Calculated properties

an O vacancy near the interface of Al2O3 on GaN(0001) (2.7 Å into the amorphous Al2O3 from interface 1, the Ga face, (0001), of GaN against Al2O3, total charge +2, reaction: H in the O vacancy + H on a nearby anion → the vacancy + H2) was studied in HSE06 + transition-state theory with a kT/h prefactor (remark: one path at one site in one model; not checked against measurements), where its lg(k<sub>f</sub>/s⁻¹), ZPE-corrected, at 125 °C equals 11.0, its lg(k<sub>f</sub>/s⁻¹), ZPE-corrected, at 400 °C equals 12.0, its log10 k<sub>r</sub> (s⁻¹, ZPE-corrected, T = 125 °C) equals 5.2 and its log10 k<sub>r</sub> (s⁻¹, ZPE-corrected, T = 400 °C) equals 8.6. Within RPBE//rev-vdW-DF2, SiHCl<sub>3</sub>* dissociation to SiCl<sub>3</sub>* + H* over F-precovered (13.2 nm⁻²), Si-terminated C54-TiSi<sub>2</sub>(111) (1.36 nm² cell) (remark: the barrier may be too high, as the path starts above the reactants' lowest state; the surface itself rearranges; counts from the reactant's rearranged layer; the top may be too high, as its layer is in a higher form than the reactant's; the search may have missed a lower arrangement of the layer; may include a further rebuilding of the surface; the layer is metastable; the clean surface's value is doubtful) is found to have a coverage-induced shift of the transition-state energy from its clean-surface value, both relative to the gas phase of 2.56 eV. Within RPBE//rev-vdW-DF2, BH<sub>3</sub>(a) → BH<sub>2</sub>(a) + H(a) on the Mo(321) surface with a preadsorbed boron density of 16.2 atoms/nm² (1.11 nm² cell) (remark: not checked against measurements; the search may have missed a lower arrangement of the layer) is found to have a reaction energy for separately adsorbed reactants and products of 0.00 eV. Within rev-vdW-DF2, the Co–ligand bond scission Co(Me-amd)* → Co* + Me-amd* on Co/Si-terminated CoSi<sub>2</sub>(110) (Me-amd: N,N'-dimethylacetamidinate) (remark: this method puts whole depositions too far uphill) is found to have a reaction energy for separately adsorbed reactants and products of -0.48 eV. Within LAK on r2SCAN geometries, an O atom (bonded to 1 In and 2 Zn; 2.90 Å from the defect) at an O vacancy (charge +2; the missing O was bonded to 4 In; nearest metals In at 1.7 Å, In at 2.5 Å, In at 2.7 Å, In at 2.7 Å and Zn at 3.5 Å) in a-InZnO (In:Zn = 1:1) (remark: such values missed their lab check; a learned potential made the glass; the structure isn't a minimum in HSE06) is found to have an electric quadrupole coupling constant C_Q of the O-17 nucleus of 4.41 MHz. An O atom (bonded to 3 In; 3.05 Å from the defect) at an O vacancy (charge 0; the missing O was bonded to 3 In; nearest metals In at 1.8 Å, In at 2.0 Å, In at 2.6 Å, In at 3.5 Å and In at 3.8 Å) in In<sub>2</sub>O<sub>3</sub> (amorphous) was studied in LAK on r2SCAN geometries (remark: such values missed their lab check; a learned potential made the glass; the structure isn't a minimum in HSE06), where its electric quadrupole coupling constant C_Q of the O-17 nucleus equals 5.19 MHz. W migration by the vacancy mechanism in RhSi (Pnma) (on Rh's site, paired with a vacancy of Rh, axes b < a < c) was studied in RPBE on r2SCAN geometries (remark: the same calculation in r2SCAN missed its lab check; an upper bound), where its Q at fixed vacancy concentration equals 2.28 eV. Within HISS, Tc on the Si site in beta-trisilicon tetranitride (P6<sub>3</sub>/m, #176) (net spin 0 μB at charge -3 and 1 μB at charge -4, in a metastable form at charge -4) (remark: one charge is never the lowest (negative U); an unsure charge correction; such values missed their lab check) is found to have an emission FWHM at 0 K for hole capture in charge state -4 of 0.52 eV. The etch step Br2(g) → Br (held as an anion, near the surface but with no covalent bond to it) + Br (on the site's own Ge and its neighbour Ge), with the surface's Ge-Ge parted (the first reaction of Br2 near the Ge-Ge back bond of (*Ge)(*GeH)2GeBr) on Ge(110) covered by 1 ML H (one per top Ge atom) (1.36 nm² cell) was studied in r2SCAN+rVV10 (remark: not checked against measurements), where its adsorption energy E<sub>ads</sub> prior to reaction, with negative values for exothermic adsorption equals -0.39 eV and its ΔE from the separated reactants to the product equals 0.17 eV. The band of the antisymmetric C-H stretch of CH3 bonded to Ga (4 modes per cell) at the reacting site before the step O-GaMe2* + H2O → O-GaMe(OH)* + CH4 (earlier: GaMe3 binds at O-H and loses Me as CH4) on amorphous InGaZnO<sub>4</sub> with a surface OH density of 6.9 nm⁻² (1.2 nm² cell) was studied in DFT (PBEsol) (remark: such values missed their lab check in r2SCAN+rVV10; one small patch, and a learned potential made the glass; noisy force constants), where its intensity-weighted band centre (harmonic) equals 3042 cm⁻¹. HfAu3 (Pmmn) ((111) top surface, current along [10-1], single crystal with fully diffuse surfaces, with the a axis shorter than b) was studied in r2SCAN + a Boltzmann size-effect model (remark: not checked against measurements; its bulk resistivity comes from a calculation that missed its lab check), where its square-wire resistivity at 295 K and 5 nm linewidth equals 74.8 micro-ohm cm, its square-wire resistivity at 295 K and 10 nm linewidth equals 50.4 micro-ohm cm and its square-wire resistivity at 295 K and 20 nm linewidth equals 38.6 micro-ohm cm. ZnO (wurtzite), Ca content 25% of cation sites ((0001) film at -1% biaxial strain, one quasi-random Zn36Ca12O48 cell, lowest unconstrained path found for polarization reversal in 48 formula units) was studied in DFT-LDA (remark: not checked against measurements), where its energy barrier for polarization reversal equals 48.5 meV per formula unit. A C atom (bonded to N and 3 C; one of 2 alike) of intact adsorbed SiH2(NHtBu)2 on amorphous SiO<sub>2</sub> after drying, with 1.4 free OH/nm² and exposed, strained Si centers (coverage 0.69 per nm²) was studied in r2SCAN+rVV10 (remark: one small patch, and a learned potential made the glass; the surface is metastable, as it has a lower form), where its bond length d(C-N) equals 1.49 Å, its length of the C–C bond equals 1.53 Å and its vertical distance above the highest heavy atom of the adsorbate-free surface equals 2.5 Å. The recoil ejection of MoF from the surface of 1L MoS<sub>2</sub> with 1.4 F_S substitutions per nm² (kick along the outward normal to the group MoF as a whole with ligands that it shared with its neighbours, which has 5 Mo-S and 2 F-Mo bonds to the surface and whose Mo lies 1.58 Å below the highest atom, 1.40 nm² cell at 0 K, one trajectory after a recoil of 15.72 eV) was studied in r2SCAN molecular dynamics, where its perpendicular kinetic energy E<sub>⊥</sub> of MoF at 109.09 fs equals 3.56 eV, its perpendicular kinetic energy E<sub>⊥</sub> of MoF at 132.84 fs equals 2.65 eV, its perpendicular kinetic energy E<sub>⊥</sub> of MoF at 158.99 fs equals 1.71 eV, its perpendicular kinetic energy E<sub>⊥</sub> of MoF at 191.4 fs equals 1.10 eV, its perpendicular kinetic energy E<sub>⊥</sub> of MoF at 230.63 fs equals 0.70 eV and its perpendicular kinetic energy E<sub>⊥</sub> of MoF at 282.94 fs equals 0.49 eV. Within ωB97M-V/SMD//B3LYP-D4, the first transition state in the aqueous oxidation of the Si-Si bond of SiH2-Si on an edge of a ten-atom cage cut from silicon and capped with H, as on a (100) face (a cluster model of silicon) by H2O2 with NH3 (3 further explicit waters, etchant at 1 mol/L, its parts already together, multistep oxidation; at this point: Si-O forms) is found to have a Si–Si(leaving group) Wiberg bond index of 0.89, a partial charge on the central Si from IAO population analysis of 0.36 e, a charge of the departing Si atom in the intrinsic atomic orbital basis of -0.03 e and a bond order (Wiberg) of the nascent Si–O bond of 0.16. An H atom (of a hydroxyl; nearest O at 1.026 and 1.51 Å; its O has Ga at 1.86 Å (which has 5 O), In at 2.16 Å (5 O)) at interstitial H (charge +1; as a hydroxyl; nearest metals In at 2.3 Å, Ga at 2.4 Å, Ga at 2.7 Å, In at 3.0 Å and In at 3.2 Å) in a-InGaO (In:Ga = 2:1) was studied in HSE06 on r2SCAN geometries (remark: such values missed their lab check, which had only other elements; a learned potential made the glass), where its C_Q(²H) equals 0.143 MHz and its electric field gradient asymmetry parameter equals 0.12.